First-principles data

HfCl4 adsorbed on a full inhibitor layer of (3-aminopropyl)triethoxysilane (bound by APTES + H* → SiC7H18NO2* + C2H6O; 1.4 per nm²) on amorphous SiO2 with 4.1 OH per nm² (1.45 nm² cell) was studied in transition-state theory on optB88-vdW//r2SCAN+rVV10 (remark: not checked against measurements; one patch of a glass that a learned potential made; the slab has a lower form; with estimated vibrations), where its k_B T² d ln k_des/dT for molecular desorption at 250 °C equals 0.88 eV, its log10[k_des,mol (s⁻¹)] at 150 °C equals 7.5, its log10[k_des,mol (s⁻¹)] at 250 °C equals 9.5 and its log10[k_des,mol (s⁻¹)] at 350 °C equals 10.8.

Within PBEsol on HSE06 geometries, an O vacancy (charge 0; 0.7 Å into the amorphous SiO2 from the interface; nearest its centre are O at 2.1 Å, O at 2.5 Å and Hf at 2.5 Å) in a stack of orthorhombic Hf0.5Zr0.5O2(100) film on an amorphous SiO2 substrate (remark: atoms' shifts narrowly missed their lab check; one small model of the interface; the alloy is an ordered stand-in; atoms move off their sites) is found to have a defect-induced Zr 3d BE shift in the initial-state approximation (one atom, 3.4 Å from the defect center) of 0.01 eV, an initial-state O 1s core-electron binding energy shift (ΔCEBE) induced by the defect on one atom lying 3.4 Å from its centre, the lower in value of 2 classes at that radius of -0.23 eV, an initial-state ΔBE(O 1s) due to the defect (single atom, higher ΔBE of 2 site types 3.4 Å from defect center) of -0.02 eV and a defect-induced O 1s BE shift in the initial-state approximation (one atom, 3.5 Å from the defect center) of 0.15 eV.

Within PBE0-D3(BJ)//ωB97X-D3(BJ), gaseous TaCl2I (name: dichloroiodotantalum) (remark: not checked against measurements; probably a little low, as the bonds to iodine come out too short) is found to have an anion VDE of 1.91 eV.

Zr5GeSb3 [P63/mcm] (r2SCAN-optimized geometry) was studied in HSE06 + Boltzmann transport with a constant mean free path (remark: the same calculation in r2SCAN missed its lab check), where its ordinary low-field Hall coefficient R_H for B ∥ a at 295 K (negative for electrons) equals -18.1 ×10⁻¹⁰ m³/C, its ordinary Hall resistivity per unit field ρ_H/B at 295 K for weak B along c (negative for electron-like conduction) equals -4.55 ×10⁻¹⁰ m³/C and its direction-averaged ordinary low-field Hall coefficient R_H at 295 K (negative for electrons) equals -13.6 ×10⁻¹⁰ m³/C.